Calculated properties

[r2SCAN] Hf2Fe3Si (11-20) surface (space group P6_3/mmc, no. 194): surface energy = 2.5 J/m2
[r2SCAN+rVV10] Th3RuTe2 (001) surface (space group C2/m, no. 12): surface energy = 1.0 J/m2
[r2SCAN] Y5Ge4 (100) surface (space group Cmce, no. 64): surface energy = 1.1 J/m2
[r2SCAN] Mo4Ni2N (111) surface (space group Fd-3m, no. 227), ISPIN = 1: surface energy = 2.5 J/m2
[r2SCAN+rVV10] ErBiCl6 (001) surface (space group C2, no. 5): surface energy = 0.1 J/m2
[r2SCAN] ScIn3Al8Sb12 (32-3) surface (space group P1, no. 1): surface energy = 0.6 J/m2
[r2SCAN] Ti4Rh3 (11-20) surface (space group R-3, no. 148): surface energy = 1.9 J/m2
[r2SCAN] Sr3MoN4 (021) surface (space group Pbca, no. 61): surface energy = 0.8 J/m2